DFT results

Task: estimate the LDA result for the (110) surface of TiIr8 (space group I4/mmm) (11.5 Å film) (remark: doubtful: it includes the strain energy of another functional's geometry).
Answer: surface formation energy 3.76 J/m2

Q: What does CHGNet 0.3.0 (machine-learned potential) give for the (110) face of wolframite-type iron(II) molybdate (7.1-Å-thick slab)?
A: The surface formation energy is 0.78 J/m2.

Task: estimate the PBEsol result for the (0001) face of Zn$_{4}$Al (space group R-3m, no. 166) (10.9-Å-thick slab).
Answer: surface formation energy 0.77 J/m2

Task: estimate the HSE06 result for the (010) face of BeZn$_{2}$S$_{3}$ (space group Imm2, no. 44) (11.0-Å-thick slab).
Answer: surface formation energy 0.51 J/m2

Task: estimate the PBEsol result for the (100) face of NbPt$_{2}$ (space group Immm, no. 71) (5.6-Å-thick slab).
Answer: surface formation energy 2.59 J/m2

Q: What does PET-MAD-S 1.6 (machine-learned potential) give for the (11-20) face of Ti$_{2}$CuAl$_{4}$ (space group R3m, no. 160) (5.6-Å-thick slab)?
A: The surface formation energy is 1.42 J/m2.

Q: What does PBEsol give for the (100) face of tantalum diboride (TaB$_{2}$) (space group I4$_{1}$/amd, no. 141) (4.8-Å-thick slab)?
A: The surface formation energy is 3.07 J/m2.

Q: What does PET-OMat-S (machine-learned potential) give for the (11-20) surface of YbHg2 (space group P6/mmm) (9.7 Å film)?
A: The surface formation energy is 0.78 J/m2.

Q: What does SevenNet-0 (machine-learned potential) give for the (11-20) face of MgY$_{2}$GeO$_{6}$ (space group R-3, no. 148) (8.1-Å-thick slab)?
A: The surface formation energy is 1.02 J/m2.

Task: estimate the MACE-MPA-0 (machine-learned potential) result for the (100) surface of Cd5HgTe6 (space group C2) (20.7 Å film).
Answer: surface formation energy 0.17 J/m2

Task: estimate the MACE-MPA-0 (machine-learned potential) result for the (100) face of MoNi$_{2}$Si$_{2}$ (space group P4/mbm, no. 127) (16.8-Å-thick slab).
Answer: surface formation energy 2.25 J/m2

Task: estimate the PBEsol result for the (010) face of InGa$_{3}$PSb$_{3}$ (space group P1, no. 1) (4.3-Å-thick slab).
Answer: surface formation energy 0.42 J/m2